Crystal; Symmetry; Method; Remark; Energy of mixing from GaAlTeS and GaAlSeS in the P3m1 structure [meV/atom]
ordered Ga₀.₅Al₀.₅Te₀.₂₅Se₀.₂₅S₀.₅; Pm; M06-SX; doubtful: it includes the strain energy of another functional's geometry; 2.328